HSE06+SOC predicts that holes in BaLa2ZnO5 (I4/mcm) has a Seebeck coefficient S at T = 600 K and doping concentration 1e+18 cm⁻³ of 666 uV/K, a Seebeck coefficient S at T = 600 K and doping concentration 1e+19 cm⁻³ of 469 uV/K, a Seebeck coefficient S at T = 600 K and doping concentration 1e+20 cm⁻³ of 281 uV/K and a Seebeck coefficient S at T = 600 K and doping concentration 1e+21 cm⁻³ of 128 uV/K. r2SCAN+SOC gives hole carriers in BaTiGeO$_5$ (C2/c) a Seebeck coefficient S at T = 600 K and doping concentration 1e+18 cm⁻³ of 837 uV/K, a Seebeck coefficient S at T = 600 K and doping concentration 1e+19 cm⁻³ of 638 uV/K, a Seebeck coefficient S at T = 600 K and doping concentration 1e+20 cm⁻³ of 440 uV/K and a Seebeck coefficient S at T = 600 K and doping concentration 1e+21 cm⁻³ of 243 uV/K. HSE06+SOC gives conduction electrons in ordered In$_{0.75}$Al$_{0.25}$P (P-43m) a Seebeck coefficient S at T = 600 K and doping concentration 1e+18 cm⁻³ of -336 uV/K, a Seebeck coefficient S at T = 600 K and doping concentration 1e+19 cm⁻³ of -158 uV/K and a Seebeck coefficient S at T = 600 K and doping concentration 1e+20 cm⁻³ of -87 uV/K. r2SCAN+SOC predicts that hole carriers in Mg$_3$WO$_6$ (P2$_1$/c) has a Seebeck coefficient S at T = 600 K and doping concentration 1e+18 cm⁻³ of 812 uV/K, a Seebeck coefficient S at T = 600 K and doping concentration 1e+19 cm⁻³ of 614 uV/K, a Seebeck coefficient S at T = 600 K and doping concentration 1e+20 cm⁻³ of 416 uV/K and a Seebeck coefficient S at T = 600 K and doping concentration 1e+21 cm⁻³ of 223 uV/K.